PBEsol predicts that Zn<sub>4</sub>KP<sub>2</sub>As [P4/mmm] has a c<sub>33</sub> of 57.36 GPa, a c<sub>44</sub> of 8.71 GPa, a Hill-averaged Poisson ratio of 0.304, a longitudinal wave speed c<sub>L</sub> in a polycrystal of 3.799 km s⁻¹, a transverse acoustic velocity v<sub>T</sub> in polycrystalline form of 2.016 km s⁻¹ and a Debye temperature from elastic constants of 246.8 K.